Within HSE06, B4As3P (space group P-4m2) is found to have a V/N of 13.1 A^3/atom.
Within r2SCAN, Fe1 K1 S2 (space group C2/m, #12) is found to have a formation energy per atom of -1.03 eV per atom.
Within HSE06, ordered BeTe0.8Se0.2 (space group Imm2, #44) is found to have a calculated band gap of 2.55 eV.
La1 O4 Sr3 (space group P4/nmm, #129) was studied in r2SCAN, from the optical spectrum, where its free-carrier plasma energy equals 2.29 eV.
Within r2SCAN+rVV10, Na4CoGa3O8 (space group R-3m) is found to have a crystallographic density Dx of 5.22 g cm⁻³, an energy relative to the most stable decomposition products of 48 meV atom⁻¹ and a cohesive energy of 4.52 eV per atom.
Within r2SCAN+rVV10, AgMg2ScS4 (space group I4/mmm) is found to have a crystallographic density Dx of 3.72 g cm⁻³, an energy relative to the most stable decomposition products of 56 meV atom⁻¹ and a cohesive energy of 4.43 eV per atom.
Within r2SCAN, the (100) surface of ZrSiO4 (space group I41/amd) is found to have a VBM depth below vacuum of 7.73 eV.
NaCaCu2H6 (space group P4/mmm) was studied in r2SCAN, where its V/N equals 8.8 A^3/atom.
Within a learned potential, Reuss's bound at 300 K, on a structure that the potential relaxed and DFT didn't, Hf1 O3 Sr1 (space group Pnma, #62) is found to have a bulk modulus in the Reuss approximation at 300 K computed with a machine-learned force field of 164.7 GPa.
Within PBEsol, CsCl-type LaMg is found to have a bulk modulus of 37 GPa.
Within r2SCAN, Be1 Cu3 S4 (space group I-42m, #121) is found to have a formation energy per atom of -0.48 eV per atom.
Within r2SCAN+U, Co1 Mn2 O3 (space group Cmc21, #36) is found to have a V/N of 12.8 A^3/atom.
orthorhombic LaGaO3 was studied in fully quasi-harmonic phonons in HSE06 (with r2SCAN's k-mesh correction), where its average linear thermal expansion coefficient at 300 K (HSE06, full QHA) equals 7.7 ppm/°C. When it is measured, the linear thermal expansion coefficient is 10.6 10⁻⁶/K (orthorhombic, single crystal).
Within r2SCAN, with independent particles, C6 Hf1 N3 Sc6 Ta2 (space group P-31m, #162) is found to have an imaginary refractive index k of the film at 248 nm of 1.62 and a thin-film refractive index (n) at λ = 248 nm of 2.72.
SrZnAsH (space group P3m1) (temperature: 300, grain: 50) was studied in Boltzmann equation in PET-MAD, on a structure that the potential relaxed and DFT didn't, where its wave-like tunneling fraction of κL at 300 K from the Boltzmann transport equation with a machine learning potential equals 2.23 %, its four-phonon scattering fraction for heat-carrying phonons at 300 K (BTE, MLIP) equals 15.5 %, its mean free path above which phonons carry half of the heat at 300 K (Boltzmann transport, machine-learned potential) equals 19.6 nm, its aa component of the lattice thermal conductivity tensor at 300 K (phonon Boltzmann equation, ML interatomic potential) equals 5.03 W/(m·K), its lattice thermal conductivity κb at 300 K from BTE calculations with an ML potential equals 5.03 W/(m·K) and its c-axis phonon thermal conductivity κph at T = 300 K (Boltzmann transport equation, MLFF) equals 3.46 W/(m·K).
SrSmNiO4 (space group I4mm) (double counting: following, bands: pbesol, kelvin: 600) was studied in PBEsol+DMFT at 600 K, paramagnetic, with an assumed rate for phonons, where its electrical resistivity ρ of the paramagnetic phase at 600 K from DMFT equals 212 micro-ohm cm and its paramagnetic DMFT Seebeck coefficient at 600 K equals -21 μV/K.
SrTi(BO3)2 (space group R-3) was studied in r2SCAN, where its electronic part of the relative permittivity at the r²SCAN level equals 3.72.
Within r2SCAN, O9 Sr3 V2 W1 (space group P4/mmm, #123) is found to have an elastic shear modulus of 104 GPa and an E of 262 GPa.
Within r2SCAN, Ca4BiO3 (space group P63/mmc) is found to have a spectral width of the transparent region above the lowest plasmon frequency of 0.00 eV, a photon-energy span of the hyperbolic band of 0.54 eV, a C* of 17, a color coordinate L* of 71, a CIELAB red–green component of -9 and a color coordinate b* of 15.
Within r2SCAN+U, Sr3LaAgMn2O9 (space group Cc) is found to have a V/N of 13.3 A^3/atom.
Within r2SCANh, Ge4 Mg4 Te9 Zn1 (space group R3m, #160) is found to have a V/N of 30.7 A^3/atom.
B6 O12 Te1 (space group Pnnm, #58) (temperature: 300) was studied in r2SCAN, where its maximum directional lattice thermal conductivity at 300 K from the Boltzmann transport equation with r2SCAN equals 42.00 W/(m·K), its lattice contribution to the thermal conductivity at 300 K (directional average, single isotope per element, r2SCAN + BTE) equals 37.69 W/(m·K), its four-phonon contribution to the total scattering rate of heat-carrying phonons at 300 K (BTE, r2SCAN) equals 2.5 %, its r2SCAN BTE mean free path Λ50 at 50% thermal conductivity accumulation at 300 K equals 151.1 nm, its κph,a (300 K, r2SCAN BTE) equals 33.02 W/(m·K) and its component of the lattice thermal conductivity tensor along b at 300 K (DFT-r2SCAN, BTE) equals 42.00 W/(m·K).
Within r2SCAN+rVV10, K3 O14 V5 (space group P-1, #2) (temperature: 300) is found to have a maximum directional lattice thermal conductivity at 300 K from the Boltzmann transport equation with r2SCAN of 1.00 W/(m·K), a lattice contribution to the thermal conductivity at 300 K (directional average, single isotope per element, r2SCAN + BTE) of 0.82 W/(m·K), a four-phonon contribution to the total scattering rate of heat-carrying phonons at 300 K (BTE, r2SCAN) of 9.6 %, a r2SCAN BTE mean free path Λ50 at 50% thermal conductivity accumulation at 300 K of 17.2 nm, a κph,a (300 K, r2SCAN BTE) of 0.62 W/(m·K) and a component of the lattice thermal conductivity tensor along b at 300 K (DFT-r2SCAN, BTE) of 0.89 W/(m·K).
Within r2SCAN+rVV10, Ag1 Al3 As2 Te2 (space group P-4m2, #115) is found to have a formation energy per atom of -0.47 eV per atom.
Be2 Te3 Zn1 (space group Cc, #9) was studied in r2SCAN, where its crystallographic density Dx equals 5.27 g cm⁻³, its energy relative to the most stable decomposition products equals 10 meV atom⁻¹ and its cohesive energy equals 3.14 eV per atom.
an orthorhombic Ni2Ge(2 1 0) slab (no spin) was studied in r2SCAN, where its γ_surf equals 1.46 J/m².
Ga2 Ge1 Te1 (space group I-42d, #122) (carriers: holes) was studied in HSE06 with spin-orbit coupling where it matters, averaged at 300 K, over all directions, where its average hole effective mass (HSE06) equals 0.31 m_e.
SrCu9Au4 (space group I4/mcm) was studied in PBEsol, where its 300 K nanowire resistivity for a square cross section 8 nm on a side equals 21.9 micro-ohm cm.
Cs3NaMgSe2I2 (space group I-4m2) was studied in r2SCAN+rVV10, where its formation energy per atom equals -1.58 eV per atom.
Within r2SCAN+rVV10, Sc15Os5C19 (space group P2/m) is found to have a formation energy per atom of -0.55 eV per atom.
ordered Ta1.5Nb0.5N3 (space group P63/mcm, #193) was studied in r2SCAN+rVV10, where its spectral width of the transparent region above the lowest plasmon frequency equals 0.00 eV, its photon-energy span of the hyperbolic band equals 0.00 eV, its C* equals 12, its color coordinate L* equals 61, its CIELAB red–green component equals 11 and its color coordinate b* equals -5.
Within Boltzmann equation in r2SCAN+rVV10, LiGa6Si (space group Cmce) (temperature: 300) is found to have a mean relative phonon linewidth at 300 K (BTE, r2SCAN) of 9.74 %.